Relaxed structures from a DFT study of B on C's site at the C core of the 90° Shockley partial in SiC (F-43m)

They can include metastable forms and reference structures, such as a clean host or a free molecule. Learned potentials proposed many of the starting structures, and made any amorphous part.

The defect in the dipole's cell (BC287Si288, charge +1), relaxed in r2SCAN:
576
Lattice="15.0888 -15.1411 0.0158 16.9147 15.1411 -0.0209 0 0 12.3218" pbc="T T T"
C 15.714 -12.926 0.014
Si 17.464 -12.284 0.014
C 12.057 -10.416 0.015
Si 13.841 -9.777 0.012
C 8.443 -7.892 0.02
C 13.823 -7.883 0.008
Si 15.607 -7.254 0.005
Si 10.24 -7.245 0.006
C 15.641 -5.363 0.003
Si 6.602 -4.698 0.013
C 22.719 -2.901 -0.001
C 27.855 -2.912 -0.001
C 6.527 -2.806 0.007
Si 24.457 -2.339 0.02
Si 2.882 -2.196 0.013
Si 14.027 -2.196 0
C 2.624 -0.309 0.035
C 14.288 -0.311 0
Si 0.823 0.322 0.009
Si 6.055 0.362 0.018
C 16.274 2.213 -0.005
C 27.281 2.154 0.016
Si 18.075 2.843 -0.006
Si 29.058 2.832 0.002
Si 12.821 2.904 -0.003
C 18.152 4.733 -0.001
C 23.553 4.659 0.031
C 12.865 4.773 0.001
Si 25.352 5.319 0.013
Si 14.629 5.381 -0.001
Si 19.948 5.352 0.006
C 19.967 7.25 0.003
C 9.339 7.255 -0.01
C 14.636 7.26 0.001
Si 11.101 7.864 0.011
Si 16.403 7.889 -0.002
Si 21.757 7.883 0.009
C 11.078 9.744 0.029
C 16.366 9.776 -0.006
C 21.733 9.785 -0.002
Si 12.837 10.357 -0.004
Si 18.133 10.409 -0.007
C 18.037 12.298 -0.013
Si 10.911 0.505 0.136
Si 23.538 2.729 0.077
B 25.289 -0.705 1.12
Si 8.813 0.509 1.166
C 9.409 -2.733 1.449
C 26.802 -0.472 1.435
C 20.035 -10.361 1.529
Si 16.51 -9.77 1.548
C 11.13 -7.89 1.55
C 16.491 -7.884 1.544
C 21.78 -7.868 1.532
Si 12.93 -7.253 1.549
Si 18.26 -7.251 1.541
Si 23.549 -7.275 1.541
C 12.963 -5.353 1.547
C 18.288 -5.369 1.54
C 23.543 -5.407 1.543
C 7.55 -5.302 1.549
Si 20.059 -4.754 1.54
Si 9.367 -4.663 1.509
Si 14.767 -4.729 1.544
C 20.142 -2.871 1.534
C 14.873 -2.835 1.545
Si 11.334 -2.15 1.525
Si 16.687 -2.204 1.535
C 22.163 -0.394 1.513
C 16.929 -0.318 1.522
Si 18.75 0.31 1.495
Si 30.198 0.315 1.526
C 3.265 2.231 1.536
C 13.645 2.224 1.537
C 18.958 2.197 1.527
C 8.449 2.324 1.464
Si 20.791 2.8 1.536
Si 4.987 2.907 1.516
Si 15.422 2.852 1.537
Si 10.199 2.953 1.521
C 15.494 4.74 1.538
C 20.847 4.703 1.543
C 26.248 4.653 1.547
C 10.219 4.805 1.533
Si 6.7 5.41 1.504
Si 11.987 5.39 1.538
Si 17.274 5.369 1.539
C 22.669 7.243 1.55
C 11.987 7.261 1.546
C 17.291 7.26 1.539
Si 13.751 7.877 1.541
Si 19.073 7.89 1.54
C 13.717 9.756 1.541
C 19.043 9.786 1.536
Si 15.471 10.398 1.535
Si 20.825 10.429 1.537
C 15.378 12.285 1.527
Si 17.122 12.932 1.527
C 16.903 14.822 1.525
C 13.062 -12.934 1.556
Si 14.824 -12.293 1.556
C 14.742 -10.405 1.552
Si 11.136 -9.806 1.558
Si 7.546 -7.236 1.561
Si 25.279 -4.781 1.579
C 3.829 -2.815 1.558
Si 21.909 -2.272 1.554
Si 27.051 -2.308 1.562
Si 5.614 -2.145 1.57
C 5.342 -0.257 1.615
C 11.753 -0.297 1.586
Si 3.489 0.344 1.567
Si 13.495 0.331 1.555
Si 26.287 2.713 1.568
Si 22.655 5.319 1.568
C 25.252 -2.812 1.668
C 24.392 2.07 1.654
Si 23.867 0.206 2.051
C 9.091 -0.275 2.891
Si 8.601 -2.104 3.021
Si 21.304 0.263 3.037
Si 27.51 0.274 3.028
Si 7.58 2.952 3.013
C 7.582 4.81 3.038
C 15.721 -12.926 3.095
Si 17.471 -12.285 3.095
C 12.058 -10.418 3.095
C 17.399 -10.4 3.088
Si 13.841 -9.779 3.091
Si 19.152 -9.758 3.08
C 8.443 -7.89 3.099
C 13.824 -7.885 3.087
C 19.133 -7.885 3.079
Si 15.607 -7.255 3.084
Si 20.895 -7.27 3.076
Si 10.237 -7.232 3.086
C 15.642 -5.365 3.082
C 20.903 -5.41 3.079
C 10.256 -5.304 3.072
Si 22.664 -4.832 3.089
Si 12.078 -4.703 3.086
Si 17.425 -4.736 3.08
Si 6.654 -4.64 3.095
C 22.668 -3.004 3.087
C 27.868 -2.9 3.11
C 12.161 -2.804 3.094
C 17.525 -2.849 3.076
C 6.648 -2.671 3.093
Si 2.875 -2.199 3.092
Si 14.017 -2.189 3.087
Si 19.31 -2.227 3.073
C 2.633 -0.307 3.091
C 14.29 -0.305 3.108
C 19.523 -0.339 3.057
C 29.342 -0.329 3.054
Si 0.836 0.324 3.079
Si 10.862 0.35 3.088
Si 16.095 0.325 3.082
C 21.657 2.148 3.1
C 11.013 2.243 3.056
C 16.282 2.213 3.074
C 27.267 2.164 3.085
C 5.825 2.355 3.068
Si 18.082 2.841 3.071
Si 29.051 2.828 3.073
Si 12.787 2.86 3.071
C 12.844 4.744 3.076
C 18.158 4.735 3.076
C 23.55 4.67 3.128
Si 25.356 5.324 3.092
Si 9.343 5.41 3.067
Si 14.618 5.366 3.077
Si 19.955 5.356 3.082
C 14.629 7.249 3.079
C 9.337 7.271 3.071
C 19.978 7.261 3.079
Si 11.099 7.876 3.079
Si 16.398 7.883 3.078
Si 21.773 7.901 3.085
C 11.079 9.758 3.092
C 16.363 9.772 3.075
C 21.765 9.825 3.076
Si 12.839 10.367 3.087
Si 18.13 10.406 3.075
C 18.032 12.296 3.068
Si 14.494 12.922 3.071
Si 6.017 0.503 3.216
Si 23.536 2.748 3.191
Si 24.322 -2.287 3.289
C 23.751 -0.493 3.864
Si 8.108 0.513 4.25
C 22.238 -0.497 4.454
C 8.439 2.325 4.547
C 13.051 -12.935 4.637
Si 14.82 -12.296 4.636
C 14.739 -10.407 4.632
C 20.032 -10.361 4.629
Si 11.155 -9.778 4.635
Si 16.508 -9.773 4.628
C 11.141 -7.873 4.626
C 16.488 -7.887 4.625
C 21.778 -7.875 4.616
Si 18.257 -7.255 4.62
Si 23.545 -7.277 4.63
Si 7.545 -7.235 4.639
Si 12.935 -7.247 4.626
C 12.969 -5.351 4.621
C 18.281 -5.377 4.62
C 23.543 -5.42 4.633
C 7.55 -5.305 4.634
Si 20.051 -4.769 4.619
Si 9.364 -4.664 4.624
Si 14.77 -4.729 4.622
C 20.117 -2.897 4.618
C 3.812 -2.834 4.626
C 14.878 -2.84 4.621
C 9.402 -2.735 4.619
Si 21.877 -2.329 4.617
Si 26.966 -2.265 4.634
Si 11.291 -2.152 4.649
Si 16.686 -2.204 4.617
Si 5.58 -2.146 4.63
C 26.737 -0.377 4.561
C 16.925 -0.318 4.618
Si 13.43 0.343 4.644
Si 18.72 0.315 4.604
Si 30.194 0.315 4.598
C 3.258 2.229 4.625
C 13.633 2.226 4.616
C 18.943 2.204 4.615
Si 15.419 2.849 4.613
Si 20.769 2.82 4.623
Si 26.351 2.813 4.649
Si 4.982 2.911 4.621
Si 10.194 2.907 4.593
C 15.491 4.737 4.617
C 20.838 4.718 4.627
C 26.285 4.712 4.628
C 10.215 4.777 4.601
Si 22.646 5.336 4.649
Si 6.699 5.403 4.59
Si 11.98 5.383 4.614
Si 17.273 5.365 4.617
C 11.981 7.258 4.618
C 17.29 7.256 4.617
C 22.666 7.253 4.63
Si 13.749 7.872 4.619
Si 19.071 7.885 4.619
C 13.718 9.746 4.62
C 19.039 9.778 4.614
Si 15.47 10.396 4.615
Si 20.819 10.419 4.615
C 15.382 12.285 4.611
Si 17.125 12.932 4.61
C 16.914 14.824 4.601
Si 25.294 -4.808 4.667
C 25.278 -2.957 4.718
C 5.168 -0.283 4.683
C 11.571 -0.266 4.692
Si 3.426 0.335 4.651
C 24.568 2.15 4.751
Si 24.992 0.276 4.989
C 7.829 -0.283 5.959
Si 19.316 -2.221 6.15
Si 8.321 -2.138 6.093
C 19.603 -0.337 6.107
C 29.368 -0.339 6.138
Si 21.464 0.263 6.058
Si 27.574 0.263 6.1
C 21.68 2.159 6.141
C 5.876 2.257 6.144
C 11.069 2.352 6.149
Si 7.589 2.936 6.1
C 7.579 4.793 6.124
Si 9.343 5.39 6.141
C 9.339 7.246 6.148
Si 14.479 12.909 6.148
C 15.716 -12.926 6.178
Si 17.464 -12.284 6.176
C 12.056 -10.415 6.177
C 17.397 -10.397 6.169
Si 13.84 -9.777 6.173
Si 19.149 -9.743 6.162
C 8.443 -7.884 6.181
C 13.822 -7.883 6.168
C 19.136 -7.868 6.161
Si 15.606 -7.254 6.166
Si 20.904 -7.255 6.157
Si 10.241 -7.24 6.167
C 15.639 -5.363 6.164
C 20.924 -5.38 6.16
C 10.27 -5.329 6.152
Si 22.695 -4.786 6.174
Si 6.603 -4.697 6.174
Si 12.087 -4.714 6.162
Si 17.424 -4.735 6.16
C 22.75 -2.899 6.174
C 27.849 -2.914 6.165
C 6.527 -2.805 6.168
C 12.19 -2.822 6.16
C 17.525 -2.845 6.158
Si 2.883 -2.197 6.177
Si 14.025 -2.195 6.161
C 2.627 -0.31 6.201
C 14.286 -0.311 6.162
Si 0.827 0.322 6.177
Si 16.081 0.325 6.15
Si 6.055 0.361 6.178
C 16.273 2.213 6.156
C 27.273 2.155 6.179
Si 18.073 2.844 6.154
Si 23.537 2.761 6.227
Si 29.052 2.832 6.164
Si 12.821 2.905 6.154
C 18.151 4.734 6.16
C 23.548 4.681 6.192
C 12.864 4.775 6.156
Si 25.353 5.331 6.17
Si 14.628 5.381 6.158
Si 19.948 5.355 6.165
C 14.635 7.259 6.159
C 19.967 7.251 6.163
Si 11.102 7.857 6.166
Si 16.402 7.888 6.158
Si 21.757 7.884 6.169
C 11.081 9.722 6.185
C 16.366 9.774 6.156
C 21.734 9.785 6.159
Si 12.83 10.357 6.158
Si 18.133 10.407 6.155
C 18.038 12.296 6.152
Si 24.52 -2.317 6.312
Si 10.912 0.505 6.296
C 25.068 -0.5 6.775
Si 8.813 0.507 7.326
C 26.592 -0.496 7.498
C 9.409 -2.733 7.61
C 22.149 -0.382 7.64
C 8.448 2.321 7.625
C 13.057 -12.937 7.717
Si 14.821 -12.295 7.717
C 14.739 -10.407 7.713
C 20.032 -10.367 7.69
Si 11.133 -9.804 7.717
Si 16.508 -9.771 7.709
C 11.129 -7.889 7.71
C 16.489 -7.885 7.705
C 21.774 -7.882 7.693
Si 12.928 -7.254 7.709
Si 18.258 -7.252 7.701
Si 23.543 -7.297 7.701
Si 7.545 -7.234 7.723
C 12.962 -5.353 7.708
C 18.286 -5.37 7.7
C 23.54 -5.448 7.707
C 7.55 -5.301 7.711
Si 20.057 -4.756 7.698
Si 9.367 -4.662 7.67
Si 14.766 -4.729 7.705
C 20.137 -2.87 7.692
C 3.83 -2.816 7.72
C 14.87 -2.836 7.706
Si 21.906 -2.274 7.697
Si 26.969 -2.332 7.711
Si 11.334 -2.15 7.686
Si 16.682 -2.204 7.697
Si 5.615 -2.146 7.731
C 11.753 -0.297 7.748
C 16.922 -0.317 7.687
Si 3.491 0.343 7.729
Si 13.494 0.332 7.717
Si 18.739 0.313 7.66
Si 30.18 0.312 7.684
C 3.265 2.228 7.697
C 13.643 2.226 7.697
C 18.953 2.2 7.689
Si 26.271 2.726 7.72
Si 20.784 2.808 7.693
Si 4.986 2.904 7.678
Si 10.199 2.949 7.682
Si 15.421 2.852 7.699
C 15.493 4.74 7.699
C 20.843 4.709 7.705
C 26.243 4.661 7.706
C 10.219 4.8 7.693
Si 22.651 5.326 7.731
Si 6.697 5.401 7.665
Si 11.987 5.384 7.697
Si 17.273 5.368 7.7
C 11.987 7.249 7.704
C 22.668 7.247 7.714
C 17.29 7.259 7.7
Si 13.748 7.874 7.7
Si 19.072 7.889 7.702
C 13.715 9.752 7.702
C 19.044 9.784 7.698
Si 15.467 10.395 7.696
Si 20.825 10.428 7.698
C 15.375 12.281 7.688
Si 17.117 12.93 7.689
C 16.892 14.821 7.688
Si 25.29 -4.846 7.763
C 25.266 -3.004 7.844
C 5.344 -0.258 7.776
C 24.376 2.102 7.818
Si 23.896 0.235 7.989
C 9.09 -0.276 9.053
Si 27.411 0.263 9.138
C 17.396 -10.403 9.248
Si 19.15 -9.762 9.24
C 13.821 -7.888 9.248
C 19.129 -7.889 9.24
Si 15.605 -7.257 9.245
Si 20.89 -7.278 9.234
Si 10.236 -7.234 9.247
C 15.64 -5.366 9.243
C 20.895 -5.42 9.237
C 10.255 -5.306 9.233
Si 22.658 -4.856 9.235
Si 12.077 -4.704 9.248
Si 17.423 -4.736 9.239
C 22.661 -3.031 9.228
C 17.524 -2.848 9.236
Si 14.016 -2.189 9.25
Si 19.308 -2.224 9.228
Si 8.601 -2.104 9.183
C 19.535 -0.336 9.214
C 29.28 -0.338 9.188
Si 0.834 0.323 9.236
Si 16.095 0.325 9.247
Si 21.322 0.269 9.171
C 11.013 2.242 9.218
C 16.281 2.214 9.237
C 27.244 2.156 9.237
C 5.824 2.352 9.229
Si 18.081 2.842 9.234
Si 29.04 2.819 9.229
Si 7.579 2.948 9.174
Si 12.786 2.859 9.233
C 12.844 4.742 9.239
C 18.157 4.735 9.239
C 7.58 4.803 9.2
Si 9.341 5.4 9.229
Si 14.617 5.365 9.239
Si 19.954 5.357 9.245
C 14.628 7.248 9.24
C 9.337 7.255 9.235
C 19.977 7.261 9.242
Si 11.107 7.844 9.25
Si 16.397 7.882 9.239
Si 21.772 7.901 9.249
C 16.362 9.77 9.236
C 21.765 9.824 9.239
Si 12.83 10.355 9.246
Si 18.129 10.405 9.235
C 18.031 12.294 9.228
Si 14.473 12.915 9.219
C 15.72 -12.927 9.255
Si 17.47 -12.286 9.256
C 12.05 -10.425 9.254
Si 13.836 -9.783 9.251
C 8.442 -7.892 9.261
Si 6.654 -4.641 9.257
C 27.851 -2.903 9.259
C 12.16 -2.805 9.256
C 6.648 -2.672 9.255
Si 2.874 -2.2 9.252
C 2.631 -0.308 9.251
C 14.289 -0.305 9.271
Si 10.861 0.349 9.25
C 21.648 2.152 9.257
Si 23.513 2.748 9.339
C 23.546 4.669 9.296
Si 25.352 5.32 9.253
C 11.092 9.698 9.269
Si 24.343 -2.372 9.363
Si 6.018 0.501 9.378
C 23.821 -0.548 9.809
Si 8.109 0.512 10.412
C 22.298 -0.511 10.544
Si 21.88 -2.333 10.739
C 26.731 -0.389 10.748
Si 30.174 0.313 10.738
C 8.439 2.324 10.709
C 16.902 14.824 10.749
C 13.046 -12.938 10.79
Si 14.817 -12.299 10.793
C 14.737 -10.409 10.792
C 20.03 -10.363 10.79
Si 11.15 -9.787 10.795
Si 16.506 -9.774 10.789
C 11.137 -7.88 10.787
C 16.487 -7.887 10.786
C 21.775 -7.879 10.776
Si 12.933 -7.25 10.787
Si 18.255 -7.256 10.78
Si 23.542 -7.286 10.787
Si 7.544 -7.239 10.802
C 12.968 -5.354 10.782
C 18.28 -5.376 10.78
C 23.538 -5.427 10.79
C 7.55 -5.307 10.796
Si 20.049 -4.77 10.773
Si 25.296 -4.841 10.813
Si 9.364 -4.666 10.785
Si 14.77 -4.73 10.783
C 25.278 -2.983 10.84
C 20.12 -2.894 10.77
C 3.812 -2.834 10.787
C 14.879 -2.84 10.782
C 9.401 -2.736 10.78
Si 26.969 -2.282 10.787
Si 11.291 -2.153 10.811
Si 16.69 -2.204 10.779
Si 5.579 -2.147 10.791
C 5.168 -0.284 10.844
C 16.935 -0.318 10.781
Si 3.425 0.334 10.81
Si 13.429 0.343 10.806
Si 18.736 0.314 10.764
C 3.257 2.228 10.785
C 13.632 2.226 10.779
C 18.945 2.203 10.778
Si 15.418 2.849 10.776
Si 20.769 2.816 10.785
Si 26.351 2.792 10.812
Si 4.981 2.91 10.781
Si 10.193 2.906 10.756
C 15.491 4.738 10.779
C 20.839 4.714 10.79
C 26.275 4.693 10.79
C 10.215 4.774 10.766
Si 22.647 5.331 10.815
Si 6.698 5.4 10.75
Si 11.982 5.376 10.782
Si 17.273 5.365 10.779
C 11.985 7.247 10.792
C 22.665 7.249 10.795
C 17.289 7.256 10.779
Si 13.749 7.869 10.782
Si 19.071 7.885 10.782
C 13.718 9.745 10.782
C 19.039 9.778 10.775
Si 15.469 10.396 10.774
Si 20.818 10.419 10.777
C 15.377 12.286 10.763
Si 17.121 12.931 10.764
C 11.57 -0.266 10.854
C 24.555 2.094 10.915
Si 24.969 0.212 10.965
C 7.828 -0.283 12.122
Si 21.518 0.253 12.22
C 17.397 -10.397 12.33
Si 19.149 -9.742 12.322
C 19.136 -7.868 12.321
Si 20.902 -7.255 12.316
C 20.918 -5.38 12.318
C 10.27 -5.332 12.313
Si 22.683 -4.793 12.323
Si 12.087 -4.716 12.323
Si 17.426 -4.734 12.321
C 12.191 -2.823 12.321
C 17.533 -2.845 12.319
Si 19.327 -2.223 12.308
Si 8.32 -2.138 12.255
C 19.637 -0.342 12.263
C 29.387 -0.335 12.29
Si 16.085 0.324 12.31
Si 27.603 0.274 12.267
C 21.689 2.147 12.301
C 5.877 2.258 12.305
C 11.07 2.352 12.312
Si 7.589 2.938 12.261
C 7.58 4.796 12.285
Si 9.344 5.394 12.304
Si 14.491 12.914 12.302
